Simulation summary

Task: estimate the PBEsol+D3 result for monoclinic ordered InTe$_{0.25}$S$_{0.75}$ (Pm) (remark: doubtful: it includes the strain energy of another functional's geometry).
Answer: formation energy -0.5 eV per atom